DFT results

When the gas-phase ion-pair formation e⁻ + InMe(OMe)2 → In(OMe)2⁻ + CH3⁺ + e⁻ is calculated with CCSD(T)//ωB97X-D3(BJ) (remark: not checked against measurements), the E$_{th}$ (thermochemical, 0 K) is 9.84 eV.
When the gas-phase dissociative ionization e⁻ + InH(OH) → In(OH) + H⁺ + 2 e⁻ is calculated with CCSD(T)//ωB97X-D3(BJ) (remark: not checked against measurements), the E$_{th}$ (thermochemical, 0 K) is 14.41 eV.